Simulation summary

compound & space group & case & functional & remark & result & experimental value \\
\hline
Pd8InAl2 & C2/m & - & PBEsol & - & lowest Γ-point phonon frequency excluding acoustic modes (imaginary reported as negative) 78.98 cm⁻¹ & - \\
ScZrRuCo & P4mm & - & PBEsol+DMFT & - & computed band-gap energy 0.00 eV & - \\
Cs$_{2}$CuAuCl$_{6}$ & I4/mmm & (1 0 0) slab, film 14.2 angstroms in thickness & optB88-vdW & - & ionization potential 6.10 eV & - \\
Ba$_{2}$InO$_{3}$Br & P4/nmm & (1 0 0) slab, film 6.4 angstroms in thickness & PBEsol & - & surface energy per unit area 0.73 J/m² & - \\
ScPt5P & P4/mmm & neutral Pt vacancy (12-fold site), 28-atom cell & r2SCAN & - & mean outward relaxation of the nearest neighbours around the defect -0.030 Å; max. displacement of host atoms 0.075 Å & - \\
GeSi$_{7}$C$_{7}$Sn & Cm & - & PBEsol & - & N(E) within ~0.4 eV of E$_{F}$ 0.081 states/eV per atom & - \\
PtPd3Ag2 & - & (001) film, about 8 Å thick (on the ordered crystal's own axes), with Cu for the outermost Ag & HSE06 & - & computed band-gap energy 0.00 eV & - \\
ScPd$_{2}$Pb & Fm$\bar{3}$m & - & LDA & doubtful: it includes the strain energy of another functional's geometry & ΔH$_{f}$ -0.69 eV/atom & - \\
Sr$_{2}$PdIn$_{2}$Sn$_{4}$ & I4/mmm & (1 0 1) slab, film 17.0 angstroms in thickness & r2SCAN & - & surface energy per unit area 0.50 J/m² & - \\
Y$_{2}$C electride & R$\bar{3}$m & - & optPBE-vdW & - & N(E) within ~0.4 eV of E$_{F}$ 0.812 states/eV per atom & - \\
Hf$_{2}$NbS$_{3}$Te$_{3}$ & P3m1 & Bi on the Nb site, 1/4 substitution & optB86b-vdW & doubtful: it includes the strain energy of another functional's geometry & substitution energy E$_{sub}$ 2.07 eV & - \\
Mg$_{2}$PdAu$_{4}$Zn & P4/mmm & In on the Au site, 1/16 substitution & r2SCAN & - & lattice constant a 4.166 Å; c-axis length 7.672 Å; mean distance between the dopant and its 12 nearest neighbours 2.908 Å; volumetric strain based on volume per atom 0.870 % & - \\
MnCu$_{4}$S$_{5}$ & I$\bar{4}$ & (1 0 0) slab, film 16.2 angstroms in thickness & PBEsol & - & net spin moment 0.10 μB/atom & - \\
YPt$_{3}$As & I4mm & (1 0 0) slab, film 8.0 angstroms in thickness & PBEsol & - & N(E) within ~0.2 eV of E$_{F}$ 0.626 states/eV per atom & - \\
Mg2YPd4Zn & R-3m & neutral Y-on-Mg antisite, 32-atom cell, from the pure elements & MS-B86bl & doubtful: it includes the strain energy of another functional's geometry & ΔE$_{f}$ -0.24 eV & - \\
Ti$_{5}$Ta & P$\bar{6}$2m & (10$\bar{1}$0) slab, film 8.7 angstroms in thickness & r2SCAN & doubtful: it includes the strain energy of another functional's geometry & surface energy per unit area 2.00 J/m² & - \\
Ti$_{2}$TaW$_{3}$N$_{6}$ & Pmm2 & neutral antisite Ta on the W sublattice (site 2 of 2), 24-atom host supercell, chemical potentials taken from the elemental phases & r2SCAN & - & ΔE$_{f}$ -1.95 eV & - \\
BaH$_{2}$Ni$_{3}$V$_{2}$O$_{10}$ & R$\bar{3}$m & Fe on the Ni site, 1/6 substitution & PBEsol & not the ground state & computed E$_{LUMO}$ − E$_{HOMO}$ 0.000 eV & - \\
LaPt$_{3}$Al$_{2}$ & P6/mmm & Pb on the Al site, 1/12 substitution & r2SCAN & - & substitution energy E$_{sub}$ 2.60 eV & - \\
hexagonal InGaO$_{3}$ & - & - & RS-DDH & - & computed widest band gap in the vicinity of the Fermi level 3.696 eV; computed E$_{LUMO}$ − E$_{HOMO}$ 3.696 eV & InGaO3 (β-Ga2O3 type, C2/m): band gap = 3.3 eV (approximate) \\
YGaI$_{4}$ & C2/m & sheet, 3L & rVV10 & doubtful: the result may have an error that comes from the set-up or the analysis & m$_{e}$* 0.61 m0 & - \\
Al2Te2ClI & Cm & neutral Cl vacancy, 36-atom cell & HSE06+D3(BJ) & - & computed widest band gap in the vicinity of the Fermi level 1.554 eV; computed E$_{LUMO}$ − E$_{HOMO}$ 1.554 eV; net magnetic moment of the simulation cell (spin only) 1 Bohr magnetons; largest single-site spin moment (m$_{max}$) 0.206 Bohr magnetons & - \\
PtTe & R$\bar{3}$m & Ca on the Pt site, 3.85% Ca substitution & HSE06 & - & N(E) within ~0.4 eV of E$_{F}$ 0.388 states/eV per atom & - \\
ScSb$_{3}$Se$_{4}$Te$_{2}$ & Cm & sheet, 1 monolayer & HSE06 & doubtful & electron affinity χ 4.60 eV & - \\
Zr$_{5}$NbAu$_{2}$ & P$\bar{4}$m2 & - & optB88-vdW & doubtful: it includes the strain energy of another functional's geometry & mixing energy relative to Nb$_{3}$Au and Zr$_{3}$Au in the Pm$\bar{3}$n structure -7.483 meV per atom & - \\
wurtzite GaSb & - & - & r2SCAN & - & atomic volume 28.8 Å³/atom & - \\
Sc$_{3}$RuPt$_{2}$ & P4/mmm & - & PBEsol & - & bulk modulus B$_{0}$ 158 GPa & - \\
Ti$_{3}$MoC$_{3}$N & R3m & (11$\bar{2}$0) slab, film 7.6 angstroms in thickness & PBEsol & - & workfunction 3.86 eV & - \\
VFeIrRh & I$\bar{4}$m2 & - & PBEsol & doubtful & lattice constant a 3.792 Å; c-axis length 7.157 Å & - \\
Rh4Ni3Ge & I4/mmm & (100) surface, 3.8 Å film & vdW-DF-C09 & - & N(E) within ~0.2 eV of E$_{F}$ 1.561 states/eV per atom; spin polarization ratio near the Fermi energy -40.57 %; largest single-site spin moment (m$_{max}$) 0.827 Bohr magnetons & - \\
MgYPt$_{2}$ & - & (110) film, thickness of about 7 Å, with substitution of the outermost Mg by Cd & PBEsol & - & N(E) within ~0.2 eV of E$_{F}$ 0.271 states/eV per atom & - \\
Ti$_{2}$Co & I4/mmm & - & BEEF-vdW & - & computed band-gap energy 0.00 eV & Ti2Co (Fd-3m): band gap = 0 eV (a metal, no gap) \\